First-principles data

Calculations on the band of the Si-O stretch of OH bonded to Si (the higher in wavenumber of 2 such; one mode per cell) at the reacting site before the step O-H* + O-HfBr3* → (O)2HfBr2* + HBr (earlier: HfBr4 binds at O-H and loses Br as HBr) on amorphous SiO2 surface with 4.1 OH groups per nm² (supercell cross-section 1.5 nm²) with PBEsol (remark: not checked against measurements; one small patch, and a learned potential made the glass) yield an absolute IR intensity A per cell (E-field perpendicular to the surface) of 28 km/mol.